## In diffusion along the Σ5 (210)[001] symmetric tilt grain boundary in fcc Rh
RPBE results
remark: the same calculation in r2SCAN missed its lab check
relative stability of substitutional In (energy above the lowest-energy In state there): 0.00 eV
energy difference between the substitutional In–vacancy pair on Rh sites and the most stable state of In there: 0.37 eV
excess energy of interstitial or interstitialcy In over the most favorable In state there: 1.02 eV